## bare Ru(0001) vs. methylated amorphous SiO2 standing in for SiOCH, σ(Si-CH3) = 2.8 nm⁻², σ(OH) = 1.4 nm⁻², initial uptake of tricarbonyl(trimethylenemethane)ruthenium after the inhibitor butanal (100 Pa; a full layer wherever it stays), 10 Pa precursor partial pressure
transition-state theory on optB88-vdW//r²SCAN+rVV10 (no better than guessing on published processes) results
remark: r2SCAN+rVV10 missed its lab check on sticking probabilities; first steps on ideal surfaces, not a film's selectivity; one patch of a glass that a learned potential made; the slab may have a lower form; this approach missed its lab check on selectivity; uptake on Ru(0001) may be too high; uptake on SiOCH may be too low
log10 of the uptake rate on Ru(0001) over that on SiOCH (150 °C): -1.1